crystal & case & functional & isotropic ¹⁴N hyperfine coupling a [MHz] & axial ¹⁴N hyperfine coupling b (A∥ = a + 2b) [MHz] & quadrupole coupling eQVzz/h of ¹⁴N [MHz] & net spin on the atom (in its Voronoi cell) [electrons] \\
\hline
wurtzite aluminium nitride & silver substitutional on aluminum, charge 0, spin 1, about C1 symmetry, nucleus: N with 3 Al at 1.88 Å and 1 Ag at 2.17 Å, 3.42 Å from the atom with the most spin & DD-PBE0 on HSE06 geometries & 10.5 & 10.3 & 3.77 & 0.426 \\